- an extra Ge atom in amorphous SiOₓ with x = 1.5, charge +2, Fermi level at mid-gap, mean over cells' lowest sites: PBEsol on r2SCAN geometries (remark: not checked against measurements; the glass is a bond-switching model) solution energy referenced to bulk Ge 4.87 eV, E_sol vs. isolated Ge atom 0.72 eV
- Al1 Ru1 [Pm-3m], Cr on the Ru site: PBEsol on r2SCAN geometries (remark: not checked against measurements) dissolution energy of Cr with elemental bulk Cr and Ru as reference states 1.12 eV
- RhSi [Pnma], interstitial S, most stable site, S next to 1 Si and 3 Rh, host Si displaced off the lattice sites, S taken from H2S with release of H2: r2SCAN+rVV10 on rescaled r2SCAN geometries (remark: not checked against measurements) solution energy without ZPE correction 3.75 eV, energy of dissolution (r2SCAN ZPVE included) 3.70 eV
- additional magnesium atom in the amorphous La2O3 matrix, charge state +2, EF at midgap, averaged over the lowest-energy site of each cell: PBEsol on r2SCAN geometries (remark: not checked against measurements; a learned potential made the glass; the glass settled further in some cells; this method may prefer other sites) solution energy referenced to bulk Mg -3.44 eV, E_sol vs. isolated Mg atom -5.15 eV
- PtAl2 [Fm-3m], W on Al's site, rich limits set by the pure elements or spontaneous vacancies, ignoring other compounds: DFT (r2SCAN) (remark: not checked against measurements) solution energy of W under Pt-rich conditions, relative to bulk W 1.29 eV, solution energy of W under Al-rich conditions, relative to bulk W 2.74 eV
- MgSiO3 (amorphous), one H2O molecule, at the minimum-energy site of one simulation cell, centre 1.61 Å from the closest atom of the guest-free glass, closest contact H···O = 1.29 Å: r2SCAN+rVV10 (remark: not checked against measurements; a learned potential made the glass; bonds of the glass change; for the intact gas, which may also react with the glass) incorporation energy E_inc (free-gas reference, negative means bound) -1.58 eV, zero-point energy (ZPE) contribution to the energy of solution 0.08 eV
- Si1 Ti1 [Pnma], I bound to the Ti vacancy, I (6 Si, 4 Ti neighbours), host Si moved off lattice sites, vacancy formation included, I vs. HI minus released H2, Ti vs. elemental Ti: DFT (r2SCAN) (remark: not checked against measurements) solution energy without ZPE correction 6.40 eV, dissolution energy including zero-point vibrational energy 6.42 eV
- HfB2 [P6/mmm], Ni on B's site: PBEsol on r2SCAN geometries (remark: not checked against measurements; may not be converged with the cell's size) dissolution energy of Ni with elemental bulk Ni and B as reference states 1.92 eV
- GeS2 (amorphous), one HCl molecule, at the minimum-energy site of one simulation cell, centre 2.92 Å from the closest atom of the guest-free glass, closest contact H···S = 2.12 Å: rev-vdW-DF2 on r2SCAN+rVV10 geometries (remark: not checked against measurements; a learned potential made the glass; for the intact gas, which may also react with the glass) incorporation energy E_inc (free-gas reference, negative means bound) -0.34 eV
- Ir1 Si1 [Pnma], Mo on the Si site, element-rich limits at μi = μi(pure element) or where a vacancy formation energy reaches zero, other compounds neglected: RPBE on r2SCAN geometries (remark: not checked against measurements) solution energy of Mo under Ir-rich conditions, relative to bulk Mo 0.99 eV, solution energy of Mo under Si-rich conditions, relative to bulk Mo 2.31 eV
- Ni3 Si1 [Pm-3m], Li on the Ni site: DFT (r2SCAN) (remark: not checked against measurements) dissolution energy of Li with elemental bulk Li and Ni as reference states 0.35 eV
- TiAlN2 [I41/amd], P trapped at a vacancy of N, P next to 3 Al and 3 Ti, including the vacancy's formation, P taken from PH3 with release of H2, removed N referred to the pure element: DFT (r2SCAN) (remark: not checked against measurements) solution energy without ZPE correction 5.46 eV, dissolution energy including zero-point vibrational energy 5.31 eV
- Al1 C1 Ti2 [P6_3/mmc], N in an interstitial position, lowest-energy site, N coordinated by 3 Al and 2 Ti, N from NH3 with H2 as by-product: r2SCAN+rVV10 on rescaled r2SCAN geometries (remark: not checked against measurements) solution energy without ZPE correction -0.59 eV, energy of dissolution (r2SCAN ZPVE included) -1.02 eV
- Mo1 Si2 [I4/mmm], O bound to the Mo vacancy, O neighboring 3 Si, incl. Mo vacancy formation, μ_O from H2O with H2 as product, μ_Mo from pure Mo: PBEsol on rescaled r2SCAN geometries (remark: not checked against measurements; vacancy energies converge slowly with the cell's size in this crystal) solution energy without ZPE correction 4.32 eV, energy of dissolution (r2SCAN ZPVE included) 4.10 eV
- VN [P-6m2], Cl trapped at a vacancy of N, Cl next to 6 V and 8 N, including the vacancy's formation, Cl taken from Cl2 gas, removed N referred to the pure element: RPBE on rescaled r2SCAN geometries (remark: not checked against measurements) solution energy without ZPE correction 3.98 eV, energy of dissolution (r2SCAN ZPVE included) 4.05 eV
- additional strontium atom in the amorphous La2O3 matrix, charge state +2, EF at midgap, averaged over the lowest-energy site of each cell: DD-PBE0 on r2SCAN geometries (remark: not checked against measurements; a learned potential made the glass; the glass settled further in some cells; this method may prefer other sites) E_sol vs. isolated Sr atom -6.55 eV
- additional tungsten atom in the amorphous Ta3N5 matrix, charge state +6, EF at midgap, averaged over the lowest-energy site of each cell: r2SCAN+rVV10 on r2SCAN geometries (remark: not checked against measurements; a learned potential made the glass; the glass settled further in some cells) solution energy referenced to bulk W -4.59 eV, E_sol vs. isolated W atom -12.94 eV
- NbC [Fm-3m], Be on C's site: PBEsol on r2SCAN geometries (remark: not checked against measurements; the ideal crystal is unstable in this method) solution energy of Be relative to bulk Be and diamond 1.50 eV
- interstitial metal atom, Bi, in a-SiN:H with hydrogen concentration of 20 at.%, charge state -1, EF at midgap, averaged over the lowest-energy site of each cell: DFT (r2SCAN) (remark: not checked against measurements; the glass is a bond-switching model; the guest binds to a flaw of the glass in some cells) solution energy referenced to bulk Bi 2.07 eV, E_sol vs. isolated Bi atom -0.21 eV
- Ni1 Si1 [Pnma], Nb on the Ni site, element-rich limits at μi = μi(pure element) or where a vacancy formation energy reaches zero, other compounds neglected: DFT (r2SCAN) (remark: not checked against measurements) solution energy of Nb under Ni-rich conditions, relative to bulk Nb 1.93 eV, solution energy of Nb under Si-rich conditions, relative to bulk Nb 0.98 eV
- additional cobalt atom in the amorphous ZrO2 matrix, charge state +1, EF at midgap, averaged over the lowest-energy site of each cell: DFT (r2SCAN) (remark: not checked against measurements; a learned potential made the glass) solution energy referenced to bulk Co 0.30 eV, E_sol vs. isolated Co atom -4.33 eV
- SnO2 (amorphous), one H2O molecule, at the minimum-energy site of one simulation cell, centre 1.72 Å from the closest atom of the guest-free glass, closest contact H···O = 1.38 Å: PBE0-D3(BJ) on r2SCAN+rVV10 geometries (remark: not checked against measurements; a learned potential made the glass; bonds of the glass change; for the intact gas, which may also react with the glass) incorporation energy E_inc (free-gas reference, negative means bound) -0.80 eV
- additional ruthenium atom in the amorphous La2O3 matrix, charge state +2, EF at midgap, averaged over the lowest-energy site of each cell: r2SCAN+rVV10 on r2SCAN geometries (remark: not checked against measurements; a learned potential made the glass; the glass settled further in some cells) solution energy referenced to bulk Ru 0.73 eV
- an extra Ru atom in amorphous SrTiO3, charge +4, Fermi level at mid-gap, mean over cells' lowest sites: DFT (r2SCAN) (remark: not checked against measurements; a learned potential made the glass) solution energy referenced to bulk Ru 2.68 eV, E_sol vs. isolated Ru atom -3.59 eV